Computed values

Calculations on gaseous SiMe3(NMe2) (name: (dimethylamino)trimethylsilane (DMATMS)) with binary-encounter-Bethe (BEB) theory on Hartree-Fock orbitals with an ωB97M-V threshold (remark: not checked against measurements) yield a total electron-impact ionization cross section at 70 eV of 19.7 Å², a total electron-impact ionization cross section at 100 eV of 19.1 Å², a total electron-impact ionization cross section at 200 eV of 15.0 Å², a total electron-impact ionization cross section at 500 eV of 8.72 Å² and a total electron-impact ionization cross section at 1000 eV of 5.26 Å².
Calculations on gaseous GaH2(NHtBu) (name: (tert-butylamido)dihydridogallium) with binary-encounter-Bethe (BEB) theory on Hartree-Fock orbitals with an ωB97M-V threshold (remark: not checked against measurements) yield a total electron-impact ionization cross section at 70 eV of 16.4 Å², a total electron-impact ionization cross section at 100 eV of 16.1 Å², a total electron-impact ionization cross section at 200 eV of 12.9 Å², a total electron-impact ionization cross section at 500 eV of 7.77 Å² and a total electron-impact ionization cross section at 1000 eV of 4.80 Å².
Calculations on gaseous AgO (name: silver monoxide) with binary-encounter-Bethe (BEB) theory on Hartree-Fock orbitals with an ωB97M-V threshold (remark: not checked against measurements; Hartree-Fock's electronic state may differ from DFT's) yield a total electron-impact ionization cross section at 70 eV of 6.45 Å², a total electron-impact ionization cross section at 100 eV of 6.58 Å², a total electron-impact ionization cross section at 200 eV of 5.73 Å², a total electron-impact ionization cross section at 500 eV of 3.67 Å² and a total electron-impact ionization cross section at 1000 eV of 2.31 Å².
Calculations on gaseous AsH(SiH3) (name: hydrido(silyl)arsenic) with binary-encounter-Bethe (BEB) theory on Hartree-Fock orbitals with an ωB97M-V threshold (remark: not checked against measurements) yield a total electron-impact ionization cross section at 70 eV of 8.91 Å², a total electron-impact ionization cross section at 100 eV of 8.15 Å², a total electron-impact ionization cross section at 200 eV of 5.91 Å², a total electron-impact ionization cross section at 500 eV of 3.23 Å² and a total electron-impact ionization cross section at 1000 eV of 1.90 Å².
Calculations on gaseous B(SH) (name: (sulfanyl)boron) with binary-encounter-Bethe (BEB) theory on Hartree-Fock orbitals with an ωB97M-V threshold (remark: not checked against measurements) yield a total electron-impact ionization cross section at 70 eV of 6.02 Å², a total electron-impact ionization cross section at 100 eV of 5.61 Å², a total electron-impact ionization cross section at 200 eV of 4.18 Å², a total electron-impact ionization cross section at 500 eV of 2.34 Å² and a total electron-impact ionization cross section at 1000 eV of 1.39 Å².
Calculations on gaseous SiCl2(SH) (name: dichloro(sulfanyl)silicon) with binary-encounter-Bethe (BEB) theory on Hartree-Fock orbitals with an ωB97M-V threshold (remark: not checked against measurements) yield a total electron-impact ionization cross section at 70 eV of 12.7 Å², a total electron-impact ionization cross section at 100 eV of 12.0 Å², a total electron-impact ionization cross section at 200 eV of 9.14 Å², a total electron-impact ionization cross section at 500 eV of 5.17 Å² and a total electron-impact ionization cross section at 1000 eV of 3.08 Å².
With binary-encounter-Bethe (BEB) theory on Hartree-Fock orbitals with an ωB97M-V threshold, we obtain for gaseous SnMe3(CH2Ph) (name: (benzyl)trimethyltin) (remark: not checked against measurements) a total electron-impact ionization cross section at 70 eV of 28.0 Å², a total electron-impact ionization cross section at 100 eV of 26.9 Å², a total electron-impact ionization cross section at 200 eV of 21.0 Å², a total electron-impact ionization cross section at 500 eV of 12.1 Å² and a total electron-impact ionization cross section at 1000 eV of 7.31 Å².
Calculations on gaseous GaCl2(OH2) (name: aquadichlorogallium) with binary-encounter-Bethe (BEB) theory on Hartree-Fock orbitals with an ωB97M-V threshold (remark: not checked against measurements) yield a total electron-impact ionization cross section at 70 eV of 11.3 Å², a total electron-impact ionization cross section at 100 eV of 11.0 Å², a total electron-impact ionization cross section at 200 eV of 8.83 Å², a total electron-impact ionization cross section at 500 eV of 5.35 Å² and a total electron-impact ionization cross section at 1000 eV of 3.32 Å².
With binary-encounter-Bethe (BEB) theory on Hartree-Fock orbitals with an ωB97M-V threshold, we obtain for gaseous ZnCl(dmae) (name: chloro(2-dimethylaminoethoxo)zinc) (remark: not checked against measurements) a total electron-impact ionization cross section at 70 eV of 18.6 Å², a total electron-impact ionization cross section at 100 eV of 18.6 Å², a total electron-impact ionization cross section at 200 eV of 15.4 Å², a total electron-impact ionization cross section at 500 eV of 9.52 Å² and a total electron-impact ionization cross section at 1000 eV of 5.93 Å².
Calculations on gaseous CHCl2I (name: dichloroiodomethane) with binary-encounter-Bethe (BEB) theory on Hartree-Fock orbitals with an ωB97M-V threshold (remark: not checked against measurements) yield a total electron-impact ionization cross section at 70 eV of 13.1 Å², a total electron-impact ionization cross section at 100 eV of 12.4 Å², a total electron-impact ionization cross section at 200 eV of 9.44 Å², a total electron-impact ionization cross section at 500 eV of 5.35 Å² and a total electron-impact ionization cross section at 1000 eV of 3.19 Å².
With binary-encounter-Bethe (BEB) theory on Hartree-Fock orbitals with an ωB97M-V threshold, we obtain for gaseous CH2ClI (name: chloroiodomethane) (remark: not checked against measurements) a total electron-impact ionization cross section at 70 eV of 11.0 Å², a total electron-impact ionization cross section at 100 eV of 10.3 Å², a total electron-impact ionization cross section at 200 eV of 7.74 Å², a total electron-impact ionization cross section at 500 eV of 4.35 Å² and a total electron-impact ionization cross section at 1000 eV of 2.59 Å².
With binary-encounter-Bethe (BEB) theory on Hartree-Fock orbitals with an ωB97M-V threshold, we obtain for gaseous As(SH) (name: (sulfanyl)arsenic) (remark: not checked against measurements) a total electron-impact ionization cross section at 70 eV of 8.07 Å², a total electron-impact ionization cross section at 100 eV of 7.41 Å², a total electron-impact ionization cross section at 200 eV of 5.40 Å², a total electron-impact ionization cross section at 500 eV of 2.96 Å² and a total electron-impact ionization cross section at 1000 eV of 1.75 Å².
With binary-encounter-Bethe (BEB) theory on Hartree-Fock orbitals with an ωB97M-V threshold, we obtain for gaseous IrH(PF3)2 (name: hydridobis(trifluorophosphine)iridium) (remark: not checked against measurements; Hartree-Fock's electronic state may differ from DFT's) a total electron-impact ionization cross section at 70 eV of 15.8 Å², a total electron-impact ionization cross section at 100 eV of 16.3 Å², a total electron-impact ionization cross section at 200 eV of 14.3 Å², a total electron-impact ionization cross section at 500 eV of 9.19 Å² and a total electron-impact ionization cross section at 1000 eV of 5.78 Å².
Calculations on gaseous GaCl(NMe2)2 (name: chlorobis(dimethylamido)gallium) with binary-encounter-Bethe (BEB) theory on Hartree-Fock orbitals with an ωB97M-V threshold (remark: not checked against measurements) yield a total electron-impact ionization cross section at 70 eV of 20.8 Å², a total electron-impact ionization cross section at 100 eV of 20.4 Å², a total electron-impact ionization cross section at 200 eV of 16.4 Å², a total electron-impact ionization cross section at 500 eV of 9.88 Å² and a total electron-impact ionization cross section at 1000 eV of 6.08 Å².
Calculations on gaseous NiOI (name: iodooxonickel) with binary-encounter-Bethe (BEB) theory on Hartree-Fock orbitals with an ωB97M-V threshold (remark: not checked against measurements; its ionization threshold is unsure; Hartree-Fock's electronic state may differ from DFT's) yield a total electron-impact ionization cross section at 70 eV of 9.09 Å², a total electron-impact ionization cross section at 100 eV of 8.71 Å², a total electron-impact ionization cross section at 200 eV of 7.00 Å², a total electron-impact ionization cross section at 500 eV of 4.30 Å² and a total electron-impact ionization cross section at 1000 eV of 2.69 Å².
Calculations on gaseous SiMe3(dmp) (name: (3-dimethylaminopropyl)trimethylsilane) with binary-encounter-Bethe (BEB) theory on Hartree-Fock orbitals with an ωB97M-V threshold (remark: not checked against measurements) yield a total electron-impact ionization cross section at 70 eV of 27.4 Å², a total electron-impact ionization cross section at 100 eV of 26.6 Å², a total electron-impact ionization cross section at 200 eV of 21.0 Å², a total electron-impact ionization cross section at 500 eV of 12.2 Å² and a total electron-impact ionization cross section at 1000 eV of 7.36 Å².